Computed values

Within HSE06 on r2SCAN geometries, an O atom (bonded to 1 In, 1 Ga and 2 Zn; to 1 In, 1 Ga and 1 Zn without the defect; 3.70 Å from the defect) at an O vacancy holding one H (charge +1; as H on metal; the missing O was bonded to 1 In, 1 Ga and 1 Zn; nearest metals In at 1.9 Å, Ga at 2.3 Å, Zn at 2.4 Å, In at 2.8 Å and In at 3.4 Å) in non-crystalline InGaZnO4 (remark: such values missed their lab check; a learned potential made the glass) is found to have a ¹⁷O C_Q of 3.76 MHz.